DFT results

PBEsol gives MnNi3Ga2 [#164] (ε_biax = -1.5% in the (0001) plane) a magnetization M of 0.63 μ_B/atom.

SOGGA11 predicts that Mg4Sc4CoNi [#65] has a magnetization M of 0.03 μ_B/atom.

LDA (VWN) predicts that VCo3Al2 [P4/mmm] (+2.4% uniaxial strain along [001], other dimensions held) has a magnetization M of 0.25 μ_B/atom.

PBEsol+U predicts that EuAg2Si2 [#139] has a magnetization M of 1.40 μ_B/atom.